Within PBE, tetragonal Li4Ta5Os5Al2 (space group I-42m) is found to have an energy of formation of -0.15 eV per atom.

Within r2SCAN+rVV10, MnNi4Ge (space group F-43m) is found to have an energy of formation of -0.03 eV per atom.

cubic TaBe2 (space group Fd-3m) was studied in PBE, where its energy of formation equals -0.19 eV per atom.

Within PBE, monoclinic ordered ZrGe0.5Si0.5 (space group P2_1/m) is found to have an energy of formation of -0.88 eV per atom.

Within r2SCAN+U, TlCoCl3 (space group R-3c) is found to have an energy of formation of -1.10 eV per atom.

Within r2SCAN, KAgTe (space group P4/nmm) is found to have an energy of formation of -0.75 eV per atom.

Within r2SCAN, rhombohedral Ba2LaOsO6 (space group R-3) is found to have an energy of formation of -2.68 eV per atom.

Within r2SCAN+U, tetragonal Cs2AgMnCl6 (space group I4/mmm) is found to have an energy of formation of -1.64 eV per atom.